DFT results

formula & case & method & remark & result \\
\hline
thermal ALD of Mo on Mo(110) using Mo(PF$_{3}$)$_{6}$ and H$_{2}$ & doses: 10 Pa for 2 s then 100 Pa for 10 s, with 5 s purges & a mean-field microkinetic model on rev-vdW-DF2 (worse than guessing on published processes) & this model missed its lab check; no growth of Mo; that may be false, as this functional puts deposition too far uphill & net Mo atom uptake per ALD cycle at 100 °C 0.00 atoms/nm²; net Mo atom uptake per ALD cycle at 200 °C 0.00 atoms/nm²; net Mo atom uptake per ALD cycle at 300 °C 0.00 atoms/nm²; net Mo atom uptake per ALD cycle at 400 °C 0.00 atoms/nm² \\
thermal AB-cycle ALD of MoSi$_{2}$ (A = MoO$_{2}$Br$_{2}$, B = SiH$_{3}$N(CH$_{3}$)$_{2}$) on Si-terminated tetragonal MoSi$_{2}$(112) & doses: 10 Pa for 2 s then 100 Pa for 10 s, with 5 s purges & a mean-field microkinetic model on r2SCAN+rVV10//rev-vdW-DF2 (worse than guessing on published processes) & this model missed its lab check; some by-products' volatility is assumed; saturation is unsure, as dense layers rebuild the surface; no growth of MoSi2, with solid SiO2 favoured; that may be false, as this functional puts deposition too far uphill; not yet steady & net Mo atom uptake per ALD cycle at 300 °C 0.0069 atoms/nm²; net Si atom uptake per ALD cycle at 300 °C 0.014 atoms/nm² \\